{"compound": "rhombohedral BaCaS2", "space_group": "R-3m, #166", "method": "PET-OMAD-S (machine-learned potential)", "volume [Å³ per atom]": 26.9}
{"compound": "La4AsTe3", "space_group": "Cmmm", "method": "r²SCAN", "volume [Å³ per atom]": 33.1}
{"compound": "cubic ZrNbAl4", "space_group": "F-43m, #216", "method": "HSE06", "volume [Å³ per atom]": 16.5}
{"compound": "monoclinic Al2Si2O7", "space_group": "C2/m, #12", "method": "PBEsol", "volume [Å³ per atom]": 9.8}
{"compound": "rhombohedral BaRh2Zn", "space_group": "R-3m, #166", "method": "rev-vdW-DF2", "volume [Å³ per atom]": 23.4}
{"compound": "tetragonal Mg5S4Te", "space_group": "I-4m2, #119", "method": "SevenNet-0 (machine-learned potential)", "volume [Å³ per atom]": 25.0}
{"compound": "hexagonal LaCu2In3", "space_group": "P6/mmm, #191", "method": "MACE-MPA-0 (machine-learned potential)", "volume [Å³ per atom]": 22.0}
{"compound": "Au2AgCuIn2", "space_group": "C2", "method": "r²SCAN", "volume [Å³ per atom]": 18.5}